When interstitial hydrogen in amorphous indium gallium zinc oxide (In:Ga:Zn = 2:1:1) is calculated with HSE06 (relaxed in HSE06) (remark: a learned potential made the glass; not checked against measurements; in r2SCAN it would probably ionise first at some sites), the σ(Ea,min) over sites for a single metal-to-metal H hop, q = -1 is 0.29 eV.